Calculated properties

α-cristobalite SiO2(101) with 2.4 OSiMe3 and 2.4 OH per nm², C atom (in C5H8O2; bonded to 3 H and C; one of 2 alike) of reacted acetylacetone (enol) (turned into C6H11O2 (with CH3 from the slab, on Si)), coverage 0.61 per nm² by PBEsol ΔSCF on r²SCAN+rVV10 geometries (remark: its lab check passed, but had no case like this; one of several forms of this termination; other products may be lower) -> core-level C 1s binding energy (from the vacuum level of the adsorbate-free surface, calibrated to one measured line) 289.33 eV